| crystal | symmetry | theory | remark | d ln μ/d ln V of the magnetic moment μ | incompressibility K [GPa] |
|---|---|---|---|---|---|
| hollandite-type KIr4O8 | #87 | r²SCAN | - | 0.02 | 142 |
| Sr4Nb3MoO12 | Im-3m | r²SCAN+U | - | 0.96 | 178 |
| MnAsSe | #14 | r²SCAN | - | 0.48 | 67.2 |
| Zr3V2Ge3 | P63/mcm | r²SCAN | - | 2.12 | 130 |
| Ba12SrCa6 intermetallic | #148 | r²SCAN | - | -0.14 | 10.1 |
| MgZrCoIr | F-43m | r²SCAN | - | 1.86 | 146 |
| scandium tin oxide Sc6Sn2O | #164 | r²SCAN | - | 0.94 | 84.6 |
| lithium cobalt germanide LiCo2Ge | #225 | r²SCAN | - | 9.22 | 130 |
| erbium gold telluride Er7Au2Te2 | #12 | r²SCAN | 4f moments left out | -0.34 | 66.4 |
| lanthanum magnesium indium silicide LaMg2InSi | #107 | r²SCAN | - | 6.34 | 58.5 |
| ScNiIrSn intermetallic | #216 | r²SCAN | - | 1.50 | 166 |
| tantalum vanadium platinum nitride TaV2PtN | #123 | r²SCAN | - | 1.58 | 240 |
| molybdenum iron boride MoFeB | #62 | r²SCAN | - | 2.07 | 263 |
| Ti4VSiSb2 | #140 | r²SCAN | - | 3.92 | 128 |
| manganese rhodium germanide Mn2Rh3Ge | #164 | r²SCAN | - | 0.31 | 195 |
| Sr4CaMn2O6S2 | #115 | r²SCAN | - | 0.11 | 88.6 |
| bismuth titanium oxide BiTi8O7 | #65 | r²SCAN | - | 3.90 | 164 |
| Ti3MoGa2 intermetallic | #123 | r²SCAN | - | 10.3 | 139 |
| scandium sulfide Sc4S | #166 | r²SCAN | - | -0.12 | 65.3 |
| Co2NbS3 | P21/m | r²SCAN+rVV10 | - | 0.39 | 34.6 |
| Y4MnGa12 intermetallic | #229 | r²SCAN | - | 1.17 | 79.9 |
| nickel iridium boride NiIrB | #43 | r²SCAN | - | 13.3 | 230 |
| FeIr7 | Fm-3m | r²SCAN | - | 0.58 | 344 |
| ScMnAl intermetallic | #74 | r²SCAN | - | 0.86 | 79.3 |